First-principles data

[r²SCAN] PtIrCo14 [P4/mmm]: magnitude of ms(Ir) with SOC = 0.74 μB, magnitude of ms(Pt) with SOC = 0.39 μB, total spin mag. moment incl. SO coupling = 27.61 μB per formula unit
[r²SCAN+U] NpCs3F6 [C2/m]: magnitude of ms(Np) with SOC = 3.32 μB, total spin mag. moment incl. SO coupling = 3.88 μB per formula unit
[r²SCAN+U] Co2BiAgF8 [Cmmm]: magnitude of ms(Co) with SOC = 2.63 μB
[r²SCAN+U] Hg2CuCs3F9 [C2/m]: magnitude of ms(Cu) with SOC = 0.79 μB
[r²SCAN+rVV10] Gd2BaTe4 [Pnma]: magnitude of ms(Gd) with SOC = 7.00 μB
[r²SCAN+rVV10] FeSb2Se4 [C2/m]: magnitude of ms(Fe) with SOC = 3.38 μB
[r²SCAN+rVV10] PuYI6 [C2]: magnitude of ms(Pu) with SOC = 4.74 μB, total spin mag. moment incl. SO coupling = 4.86 μB per formula unit
[r²SCAN] AmLaN2 [R-3m]: magnitude of ms(Am) with SOC = 5.30 μB, magnitude of ms(N) with SOC = 0.22 μB, total spin mag. moment incl. SO coupling = 5.76 μB per formula unit